DFT results

Formula & Symmetry & Theory & Remark & Magnetic moment per atom [Bohr magnetons per atom] \\
\hline
Fe3Ni & R-3m & r2SCAN & - & 2.27 \\
Lu₂PSe & P6₃/mmc, No. 194 & r2SCAN+rVV10 & - & 0.00 \\
Y₆OsTe₂ (yttrium osmium telluride) & P6̄2m, No. 189 & r2SCAN+rVV10 & - & 0.00 \\
Mn₃Al₄Ge₂ (manganese aluminum germanide) & Immm, No. 71 & r2SCAN & - & 0.00 \\
Nb₃NiO₁₃Pb₃Sb & Cc, No. 9 & r2SCAN & - & 0.00 \\
Br₃H₃Si₈ & P6₃, No. 173 & r2SCAN & - & 0.00 \\
In₃AlO₆ (indium aluminum oxide) & R3̄, No. 148 & HSE06 & - & 0.00 \\
KCoIr₂Te₈ (potassium cobalt iridium telluride) & P1̄, No. 2 & r2SCAN & - & 0.00 \\
NaLiC12 & P6/mmm & r2SCAN & - & 0.00 \\
BaBe2As2 & I4/mmm & r2SCAN+rVV10 & - & 0.00 \\
GaAlP₂ (gallium aluminum phosphide) & P6₃mc, No. 186 & r2SCAN & - & 0.00 \\
GeSbSe & P222₁, No. 17 & r2SCAN+D4 & - & 0.00 \\
As₂La₈O₈Se & C2/m, No. 12 & r2SCAN+rVV10 & - & 0.00 \\
Y-Mg-Ga compound YMgGa & P6₃/mmc, No. 194 & r2SCAN & the magnetic order is undecided & 0.10 \\
WO₃ (tungsten oxide) & P2₁2₁2₁, No. 19 & r2SCAN & - & 0.00 \\
Y3TaO7 & C2221 & r2SCAN & - & 0.00 \\